DFT results

Calculations on LiSc₂AuO₂Te₂ (P-4m2) with MACE-MPA-0 (machine-learned potential) yield an elastic tensor component C44 of 5.01 GPa, a Voigt-Reuss-Hill Poisson ratio ν_VRH of 0.377, a longitudinal wave speed c_L in a polycrystal of 3.715 km/s, a polycrystalline shear wave velocity of 1.649 km/s and a Debye temperature (elastic) of 210.6 K. Calculations on ScY₂P (R-3m) with MACE-MPA-0 (machine-learned potential) yield an elastic tensor component C44 of 17.56 GPa, a Voigt-Reuss-Hill Poisson ratio ν_VRH of 0.306, a longitudinal wave speed c_L in a polycrystal of 4.583 km/s, a polycrystalline shear wave velocity of 2.422 km/s and a Debye temperature (elastic) of 266.7 K. With PBEsol, we obtain for Pb₂Ge₂S₃Se (R-3m) an elastic tensor component C44 of 59.74 GPa, a Voigt-Reuss-Hill Poisson ratio ν_VRH of 0.242, a longitudinal wave speed c_L in a polycrystal of 4.168 km/s, a polycrystalline shear wave velocity of 2.431 km/s and a Debye temperature (elastic) of 282.8 K. With PET-MAD-S 1.6 (machine-learned potential), we obtain for Na₂SrAsF (P4/mmm) an elastic tensor component C44 of 26.09 GPa, a Voigt-Reuss-Hill Poisson ratio ν_VRH of 0.191, a longitudinal wave speed c_L in a polycrystal of 4.922 km/s, a polycrystalline shear wave velocity of 3.043 km/s and a Debye temperature (elastic) of 362.8 K. Calculations on LaCo₂PbSi (I4mm) with PET-OMat-S (machine-learned potential) yield an elastic tensor component C44 of 59.05 GPa, a Voigt-Reuss-Hill Poisson ratio ν_VRH of 0.298, a longitudinal wave speed c_L in a polycrystal of 3.881 km/s, a polycrystalline shear wave velocity of 2.082 km/s and a Debye temperature (elastic) of 258.5 K. With PBEsol, we obtain for CaMgGe (P6₃mc) an elastic tensor component C44 of 44.81 GPa, a Voigt-Reuss-Hill Poisson ratio ν_VRH of 0.180, a longitudinal wave speed c_L in a polycrystal of 5.317 km/s, a polycrystalline shear wave velocity of 3.322 km/s and a Debye temperature (elastic) of 384.9 K. Calculations on CaLuZn (I4mm) with SevenNet-l3i5 (machine-learned potential) yield an elastic tensor component C44 of 18.10 GPa, a Voigt-Reuss-Hill Poisson ratio ν_VRH of 0.278, a longitudinal wave speed c_L in a polycrystal of 3.113 km/s, a polycrystalline shear wave velocity of 1.726 km/s and a Debye temperature (elastic) of 191.0 K. Calculations on CsIBr6 (R-3m) with SevenNet-l3i5 (machine-learned potential) yield an elastic tensor component C44 of 4.96 GPa, a Voigt-Reuss-Hill Poisson ratio ν_VRH of 0.310, a longitudinal wave speed c_L in a polycrystal of 1.771 km/s, a polycrystalline shear wave velocity of 0.929 km/s and a Debye temperature (elastic) of 87.84 K. With PET-OMat-S (machine-learned potential), we obtain for Mn3Fe2 (P4/mmm) an elastic tensor component C44 of 121.5 GPa, a Voigt-Reuss-Hill Poisson ratio ν_VRH of 0.333, a longitudinal wave speed c_L in a polycrystal of 5.898 km/s, a polycrystalline shear wave velocity of 2.952 km/s and a Debye temperature (elastic) of 441.0 K. With PET-OMAD-S (machine-learned potential), we obtain for AgCu6In (P-6m2) an elastic tensor component C44 of 37.26 GPa, a Voigt-Reuss-Hill Poisson ratio ν_VRH of 0.374, a longitudinal wave speed c_L in a polycrystal of 4.333 km/s, a polycrystalline shear wave velocity of 1.944 km/s and a Debye temperature (elastic) of 276.4 K. With MACE-MPA-0 (machine-learned potential), we obtain for Au3AgZn2 (P4/mmm) an elastic tensor component C44 of 43.02 GPa and a Voigt-Reuss-Hill Poisson ratio ν_VRH of 0.427. With PET-MAD-S 1.6 (machine-learned potential), we obtain for Ga₆P₃As₂Sb (P3m1) an elastic tensor component C44 of 35.30 GPa, a Voigt-Reuss-Hill Poisson ratio ν_VRH of 0.243, an empirical-model Hv of 6.337 GPa, a longitudinal wave speed c_L in a polycrystal of 5.058 km/s, a polycrystalline shear wave velocity of 2.948 km/s and a Debye temperature (elastic) of 345.2 K. With MACE-MPA-0 (machine-learned potential), we obtain for TiCuAl (P63/mmc) an elastic tensor component C44 of 59.45 GPa, a Voigt-Reuss-Hill Poisson ratio ν_VRH of 0.258, a longitudinal wave speed c_L in a polycrystal of 6.250 km/s, a polycrystalline shear wave velocity of 3.568 km/s and a Debye temperature (elastic) of 481.9 K. Calculations on TaHfC2 (R3m) with SevenNet-0 (machine-learned potential) yield an elastic tensor component C44 of 97.04 GPa, a Voigt-Reuss-Hill Poisson ratio ν_VRH of 0.310, a longitudinal wave speed c_L in a polycrystal of 5.682 km/s, a polycrystalline shear wave velocity of 2.982 km/s and a Debye temperature (elastic) of 432.6 K. With SevenNet-0 (machine-learned potential), we obtain for KLaHf₂O₆ (P4/mmm) an elastic tensor component C44 of 72.21 GPa, a Voigt-Reuss-Hill Poisson ratio ν_VRH of 0.278, a longitudinal wave speed c_L in a polycrystal of 6.184 km/s, a polycrystalline shear wave velocity of 3.428 km/s and a Debye temperature (elastic) of 471.1 K. Calculations on ScInS₂ (R3m) with PBEsol yield an elastic tensor component C44 of 23.72 GPa, a Voigt-Reuss-Hill Poisson ratio ν_VRH of 0.264, a longitudinal wave speed c_L in a polycrystal of 4.630 km/s, a polycrystalline shear wave velocity of 2.622 km/s and a Debye temperature (elastic) of 312.0 K.